rhombohedral BiAgPI (R3m) by PET-OMat-S (machine-learned potential) → lowest optical phonon frequency at Γ (imaginary shown as negative) 46.55 cm^-1
rutile NiF2 (P42/mnm), +1% biaxial strain in the (001) plane by PBEsol (remark: doubtful) → lowest optical phonon frequency at Γ (imaginary shown as negative) 102.5 cm^-1
L12 Pt3Ti (Pm-3m), on the lattice of TiAl3 by TPSS (remark: doubtful) → density of electronic states g(E) within roughly 0.2 eV on either side of the Fermi level 0.383 states/eV per atom
rhombohedral silicon dioxide (R32) by PBE → lowest optical phonon frequency at Γ (imaginary shown as negative) 54.45 cm^-1, ε_∞ (isotropic average) 2.114, static refractive index n(0) averaged over directions 1.454, n_e − n_o 0.017 [measured: SiO2 (amorphous): electronic permittivity = 2.1; SiO2 (quartz, P3121): refractive index = 1.542 (single crystal, at 589.3 nm, birefringent), size of the birefringence = 0.00911 (single crystal, at 589 nm)]
PdFe (Pm-3m) by r2SCAN+rVV10 (remark: not the ground state) → density of electronic states g(E) within roughly 0.2 eV on either side of the Fermi level 1.088 states/eV per atom, mean Fermi velocity ⟨v_F⟩ 3.475 10⁵ m/s, spin polarization near the Fermi level -72.86 %, largest atomic spin magnetic moment 3.321 μB [measured: PdFe (CuAu type, P4/mmm): ordered moment = 2.9 μB (for Fe, ordered state)]
VNbSe4, sheet by PBEsol (remark: doubtful: it includes the strain energy of another functional's geometry) → heat of formation -0.76 eV atom⁻¹
orthorhombic Nb2TaC3 (Immm) by PBEsol → density of electronic states g(E) within roughly 0.2 eV on either side of the Fermi level 0.338 states/eV per atom
rhombohedral OsMgP2 (R3m) by PBE → atomic volume 21.0 Å³/atom
orthorhombic CuSrBaO3 (Imm2), +2% biaxial strain in the (001) plane by PBE → calculated VBM–CBM gap 0.00 eV
MoSSe, nanosheet, +2% biaxial strain in its plane by Stillinger-Weber (force field) → lowest optical phonon frequency at Γ (imaginary shown as negative) 200.9 cm^-1
hexagonal Sn4Mn6C (P63/mmc) by PBE → heat of formation -0.02 eV atom⁻¹
trigonal GaBNP (P3m1), at 5 GPa by PET-OMAD-S+D3(BJ) (machine-learned potential) → stiffness matrix element C44 81.16 GPa